Calculated properties

[r²SCAN] Nb at the Σ7 (21-30)[0001] symmetric tilt grain boundary in hcp Ru, substituting for Ru 0.8 Å from the boundary plane, one solute atom per 0.61 nm² (remark: this method missed its lab check): segregation energy from a substitutional site in bulk Ru (negative if bound) = -0.58 eV